Calculated properties

Calculations on monoclinic YSb15O24 (space group Pm) with r²SCAN, averaged at 300 K, over all directions yield a mean hole mass of 5.67 mₑ. Calculations on tetragonal Hg4Te3S (space group I-42m) with r²SCAN+rVV10 yield a density of 7.81 g/cm³, an energy above competing phases of 24 meV/atom, a cohesive energy of 1.83 eV/atom and a states at Fermi level of 0.01 per eV per atom.